First-principles data

[r2SCAN] OsFeP2 (Pmc21): heat of formation = -0.34 eV/atom
[PBEsol] Y6As5Bi (C2/m): heat of formation = -1.46 eV/atom